4H-silicon carbide, Mg_{Si}-F_{i}, 4H polytype, charge +1, spin 1, on the quasi-cubic site of Si, about Cs symmetry, nucleus: Si with 4 C at 1.85 to 1.89 Å, 1.85 Å from the atom with the most spin, mean of 2 alike, the lower in isotropic coupling's size of 2 such by PBEsol on HSE06 geometries => net spin within the atom's Voronoi cell 0.006 electrons
monoclinic hafnium dioxide in P21/c, no. 14, Mg_{Hf}-N_{O}, charge 0, spin 1/2, on the O site with 3 Hf at a mean 2.08 Å, about C1 symmetry, nucleus: Hf with 6 O at 2.09 to 2.19 Å and 1 N at 2.21 Å, 2.21 Å from the atom with the most spin by r2SCAN on HSE06 geometries => net spin within the atom's Voronoi cell -0.008 electrons